Computed values

[DFT (PBEsol)] KLi2F3 (Immm), -1.6% biaxial strain in the (010) plane: lowest optical phonon frequency at Γ (imaginary shown as negative) = 124.0 cm^-1
[PET-OMat-S (machine-learned potential)] LiRh2Ga (Fm-3m), on the lattice of LiRh2Al: lowest optical phonon frequency at Γ (imaginary shown as negative) = 162.6 cm^-1
[DFT (PBEsol)] barium metatantalate (P-31m), -0.8% biaxial strain in the (0001) plane: lowest optical phonon frequency at Γ (imaginary shown as negative) = 33.56 cm^-1, orientation-averaged phonon thermal conductivity at 300 K = 3.298 W/m-K, basal-plane (⊥ c) lattice thermal conductivity at T = 300 K = 3.968 W/m-K, lattice thermal conductivity in the c direction at 300 K = 1.958 W/m-K, average lattice thermal conductivity of the isotopically pure crystal at 300 K = 3.301 W/m-K
[DFT (PBEsol)] CaCdPH (R-3m), on the lattice of CaZnPH: lowest optical phonon frequency at Γ (imaginary shown as negative) = 84.09 cm^-1